Computed values

Task: estimate the RPBE//r²SCAN+rVV10 result for the reaction nPrCOOH → C4H7O2* + H* (by C-H scission; nPrCOOH = butanoic acid) on bare Ru(0001) (1.01 nm² cell) (remark: r2SCAN+rVV10 missed its lab check on barriers).
Answer: activation energy from the adsorbed state 1.05 eV and apparent barrier (transition state vs. separated reactants) 0.99 eV

Task: estimate the HSE result for Ag_i near the a-HfO2/a-In3GaZn2O8 interface (0.5 Å into the amorphous In3GaZn2O8 from interface 2, bonded to 4 O at charge +3, bonded to 3 O + 1 Zn at charge +1, Fermi level at the VBM of amorphous In3GaZn2O8, against fcc Ag) (remark: one site in one model; includes a wider rearrangement of the stack; a hybrid's energy for a metal is a doubtful reference; not checked against measurements).
Answer: defect formation energy in charge state +3 -1.98 eV, defect formation energy in charge state +2 -1.24 eV and defect formation energy in charge state +1 -0.34 eV

Q: What does PBE0-D3(BJ)//ωB97X-D3(BJ) give for the gas-phase dissociation InCl2(OPh) → InCl2 + OPh (remark: not checked against measurements)?
A: The BDE at 0 K is 2.06 eV.

Q: What does ωB97M-V//r²SCAN+rVV10 give for the reaction Hf* + 4 Cl* + 2 H2(g) → Hf vacancy + HfH2Cl2(g) + 2 HCl(g) at a top Hf atom (originally bonded to 4 O and 3 Cl) on chlorinated monoclinic HfO2(-111), with 9.2 Cl per nm² (1.31 nm² cell) (remark: r2SCAN+rVV10 missed its lab check on which materials etch; includes the strain of a crowded layer; may include a rearrangement of the surface)?
A: The total reaction energy per atom removed is 5.69 eV.

Q: What does r²SCAN give for an O atom (neighbours Ga at 1.84 Å (which has 4 O), Ga at 1.86 Å (4 O), Zn at 2.00 Å (4 O); H at 2.29 Å; 2.3 Å from the defect) at interstitial H (charge 0; as H on metal; nearest metals Zn at 1.9 Å, Ga at 2.2 Å, Ga at 2.8 Å, Ga at 2.9 Å and Ga at 3.0 Å) in amorphous ternary oxide containing gallium and zinc in a mole ratio of 5 to 1 (remark: a learned potential made the glass; this form is never the stable one in HSE06)?
A: The Fermi contact coupling A_iso of ¹⁷O is -54.9 MHz, the ¹⁷O hyperfine tensor eigenvalue closest to zero is -39.9 MHz, the intermediate-magnitude principal component of the oxygen-17 hyperfine interaction is -40.1 MHz and the oxygen-17 principal hyperfine parameter A of largest magnitude is -84.8 MHz.

Task: estimate the r²SCAN result for a Ga atom (bonded to 4 O; 3.25 Å from the defect) at interstitial H (charge +1; as a hydroxyl; nearest metals Ga at 2.4 Å, Ga at 2.7 Å, Zn at 2.7 Å, Ga at 2.8 Å and Ga at 3.2 Å) in InGaZnO4 (amorphous) (remark: such values missed their lab check; a learned potential made the glass; includes a lasting rearrangement of the glass).
Answer: ⁷¹Ga NMR quadrupolar coupling parameter C_Q 9.5 MHz and asymmetry parameter η of the electric field gradient tensor 0.63

Q: What does r²SCAN-D4//ωB97X-D3(BJ) give for the gas-phase ion-pair formation e⁻ + WO(NMe2) → W(NMe2)⁺ + O⁻ + e⁻ (remark: not checked against measurements)?
A: The thermochemical threshold at 0 K is 12.31 eV.

Task: estimate the r²SCAN+rVV10 result for H2O2 on fluorinated r-TiO2(110) with terminal and bridging F densities of 5.2 and 5.2 nm⁻² (coverage 0.87 per nm², intact) (remark: the surface is metastable, as it has a lower form).
Answer: Bader charge on the adsorbate (net, positive for electron loss) 0.14 e and VL shift upon adsorption -0.17 eV

Task: estimate the RPBE result for Cl substituting for Al in an off-center position in Al3Pt2 in #164 (Al (1a) site) (remark: not checked against measurements).
Answer: formation energy relative to the most stable Cl site in the extreme Pt-rich limit, where a native defect has zero formation energy 0.31 eV, formation energy relative to the most stable Cl site in the extreme Al-rich limit, where a native defect has zero formation energy 3.66 eV and formation energy relative to the most stable Cl site, at the midpoint of the chemical potential range 1.71 eV

Task: estimate the HSE06-D3(BJ)//r²SCAN+rVV10 result for the etch step (*Ge)2(*GeH)Ge(OH) + HCl(g) → (*Ge)2(*GeH)GeCl + H2O(g) (HCl replacing OH) on Ge(100)-(2×1), with one OH and one H on each dimer, and every OH on the same side of the row (at the Ge that starts bonded to O at 1.80, Ge at 2.44, Ge at 2.45 and Ge at 2.52 Å, whose 1.80 Å bond breaks, 1.28 nm² cell) (remark: r2SCAN+rVV10 missed its lab check on barriers; a higher saddle may lie on the way; the saddle covers only a later part of the step; the saddle covers only part of the step).
Answer: E(TS) − E(adsorbed products) 0.69 eV

Task: estimate the r²SCAN result for 3C-SiC:Ga (F-43m, [Ga] = 3.0×10²¹ cm⁻³, 6.25% of Si sites) (periodic array of neutral dopants, at the undoped r2SCAN lattice, no spin-orbit coupling) (remark: not checked against measurements).
Answer: band velocity renormalization v/v_undoped at the Fermi surface (corrected for Brillouin-zone folding) 0.96, band-unfolding weight on the Fermi surface 72 %, proportion of the band's wavefunction weight on Ga sites at E = EF 7.8 % and host band weight on the substitution site before doping (at the Fermi surface) 1.7 %

Q: What does DD-r²SCAN give for the gold-carbon pair (Au_Si–C_Si) in c-Si (net spin 0 μB at charge +1 and 1 μB at charge 0) (remark: from an extrapolated curve; such barriers missed their lab check, and real ones can be far lower)?
A: The classical electron trapping barrier from configuration-coordinate potential energy curves, defect charge +1 before capture is 1.72 eV.

Q: What does ωB97M-V//ωB97X-D3(BJ) give for gaseous CrBr3⁺ (cation of: chromium tribromide) (remark: a ground state's spin is unsure; spin-contaminated)?
A: The multiplicity of the electronic ground state is 3.

Task: estimate the LAK on r²SCAN geometries result for an H atom (neighbours In at 1.83 Å (which has 5 O), In at 1.86 Å (4 O); nearest O at 2.43 and 2.75 Å; H at 2.09 Å) at an O vacancy holding two H (charge 0; as two H on metals; the missing O was bonded to 4 In; nearest metals In at 1.8 Å, In at 2.4 Å, In at 2.5 Å, In at 3.1 Å and In at 3.7 Å) in In2O3 (amorphous) (remark: such values missed their lab check, which had only other elements; a learned potential made the glass).
Answer: ²H quadrupole coupling constant C_Q 0.071 MHz and asymmetry parameter η of the electric field gradient tensor 0.28

Q: What does r²SCAN+rVV10 give for one Co atom on free-standing monolayer h-BN with a single N vacancy (where it lands from above) (remark: this method missed its lab check)?
A: The atom height above the monolayer mid-plane is 1.27 Å.

Task: estimate the r²SCAN result for an In atom (neighbours O at 2.09, 2.14, 2.20, 2.24, 2.24 and 2.34 Å; nearest metal Ga at 2.95 Å; 4.74 Å from the defect) at an O vacancy (charge +1; the missing O was bonded to 1 In, 1 Ga and 1 Zn; nearest metals Ga at 1.9 Å, Zn at 2.0 Å, In at 2.6 Å, In at 3.1 Å and Ga at 3.4 Å) in amorphous mixed oxide of indium, gallium and zinc in the atomic proportions 1:2:1 (remark: not checked against measurements; a learned potential made the glass; this method's Ga and In couplings were 30 to 70% too small in two measured radicals; the isotropic part lacks core polarization; this form is never the stable one in HSE06).
Answer: isotropic ¹¹⁵In HFCC 140 MHz, ¹¹⁵In hyperfine coupling tensor principal component (smallest in magnitude) 138 MHz, ¹¹⁵In hyperfine coupling tensor principal component (intermediate in magnitude) 138 MHz and ¹¹⁵In HFCC (largest-magnitude principal component) 145 MHz

Q: What does r²SCAN on r²SCAN+rVV10 geometries give for one He atom in amorphous phase of Si2N2O (at one cell's bottleneck, in a ring of 6 Si, 4 N and 2 O atoms, centred 1.88 Å from the nearest atom of the undisturbed glass, closest contact He to O 2.02 Å) (remark: not checked against measurements; a learned potential made the glass)?
A: The activation energy of permeability (peak of the lowest-barrier path across the glass, gas-phase reference) is 1.23 eV and the percolation barrier for diffusion through the glass, measured from the deepest site is 1.20 eV.

Task: estimate the ωB97M(2)//PBE0-D3(BJ) result for the gas-phase reaction SiClI3 → SiClI + I2 (remark: not checked against measurements).
Answer: ΔH_rxn at 298 K 282.6 kJ/mol

Task: estimate the HSE06-D3(BJ)//r²SCAN+rVV10 result for the reaction Hf(CF3COO)2* + 2 F* → Hf vacancy + HfF2(CF3COO)2(g) at a top Hf atom (originally bonded to 6 F) on (100) facet of HfF4 (1.52 nm² cell) (remark: not checked against measurements).
Answer: energy change on desorption of the etch product 4.13 eV

Task: estimate the dielectric-dependent range-separated hybrid r²SCAN result for Sb on Ga's site in free-standing monolayer GaTe (remark: such values missed their lab check).
Answer: (+1/0) donor level above the valence band 0.92 eV, (+1/0) donor level below the conduction band 1.92 eV, ε(+1/0) vs. vacuum -5.17 eV, (0/−1) acceptor level above the valence band 2.29 eV, (0/−1) acceptor level below the conduction band 0.54 eV and ε(0/-1) vs. vacuum -3.80 eV

Q: What does DD-RSH-CAM give for molybdenum on the titanium site (Mo_Ti) in cubic perovskite SrTiO3?
A: The r_min(Mo–O), charge state q = +2 is 1.89 Å, the Mo dopant offset from the lattice site at q = +2 is 0.00 Å, the r_min(Mo–O), charge state q = +1 is 1.87 Å, the Mo dopant offset from the lattice site at q = +1 is 0.00 Å, the r_min(Mo–O), charge state q = 0 is 1.97 Å and the Mo dopant offset from the lattice site at q = 0 is 0.00 Å.

Q: What does B2GP-PLYP-D3(BJ)//ωB97X-D3(BJ) give for the gas-phase dissociative ionization e⁻ + InEt2Cl → InEt2 + Cl⁺ + 2 e⁻ (remark: not checked against measurements)?
A: The thermochemical threshold at 0 K is 17.20 eV.

Task: estimate the transition-state theory on HSE06-D3(BJ)//r²SCAN+rVV10 with a CCSD(T) cluster correction result for the reaction O-MoCl4* + SiH4 → O-MoHCl3* + SiH3Cl (ligand swap with a co-reactant; following O-H* + MoCl5 → O-MoCl4* + HCl; the grafted Mo is bonded to one O of the surface) on low-cristobalite SiO2(101) with 4.9 single silanol groups per square nanometre (1.63 nm² cell) (remark: not checked against measurements).
Answer: lg(r/s⁻¹) per free surface site, gas → TS, 1 Torr, 100 °C -5.0, lg(r/s⁻¹) per free surface site, gas → TS, 1 Torr, 200 °C -3.5, lg(r/s⁻¹) per free surface site, gas → TS, 1 Torr, 300 °C -2.5, lg(r/s⁻¹) per free surface site, gas → TS, 1 Torr, 400 °C -1.7 and log10 of the rate constant in s⁻¹ from the adsorbed state at 100 °C 3.1

Q: What does RPBE-D3//r²SCAN+rVV10 give for Si2Cl6 adsorbed on the clean MgO(100) surface (coverage 0.71 per nm², intact) (remark: not checked against measurements; a bond of the surface opens)?
A: The ΔE_ads (negative means binding) is -1.76 eV.